Calculated properties

Compound, Symmetry, Case, Method, Result
Ba2Cu3NiP8, P-4m2, -, LDA, calculated band gap 0.00 eV
Cs2CoS2F, "P-3m1, #164", -, DD-r²SCANH+SOC, calculated band gap 2.38 eV
phi-AgIn2, -, "Nb_{In} center, 1 in 16", HSE06, substitution energy 1.89 eV
HfNb3C2N2, Cm, "(010) surface, 7.7 Å film", r2SCAN, work function 4.03 eV
NaHgPbSb, "F-43m, #216", -, PBEsol, shear modulus (Hill average) 10.10 GPa; Young's modulus (Hill average) 27.86 GPa; elastic constant C11 51.87 GPa; elastic constant C12 31.41 GPa; elastic constant C44 10.02 GPa
Co2Ga3, "P-3m1, #164", "neutral Ga_{i} center, 30-atom cell", HSE06, density of states within about 0.4 eV of the Fermi level 0.370 states/eV per atom
Ta2WMn, "Pmma, #51", -, HSE06, calculated band gap 0.00 eV
YHfCu4, "P4/mmm, #123", -, HSE12s, calculated band gap 0.00 eV